DFT results

InGaZnO4 (amorphous, quench rate = 3 K/ps), O atom (bonded to 2 In and 1 Zn; 2.51 Å from the defect) at an O vacancy holding two H (charge +2; as one H on metal and a hydroxyl; the missing O was bonded to 2 In and 1 Zn; nearest metals In at 2.1 Å, Zn at 2.1 Å, In at 2.2 Å, Ga at 2.9 Å and Zn at 3.4 Å) by r²SCAN (remark: such values missed their lab check; a learned potential made the glass; the sign means little, as η is near 1) -> quadrupole coupling C_Q of ¹⁷O -5.31 MHz, field-gradient asymmetry η 0.96